[HISS] platinum monoboride in Pnma: calculated energy band gap = 0.0 eV
[HISS] AgInSeS in Pm (remark: doubtful): calculated energy band gap = 0.4 eV
[r2SCAN0] ordered In0.75Ga0.25Se0.75S0.25 in Cm, under 6 GPa: calculated energy band gap = 2.3 eV
[RS-DDH] ordered Zn0.625Hg0.375S in P3m1: calculated energy band gap = 1.4 eV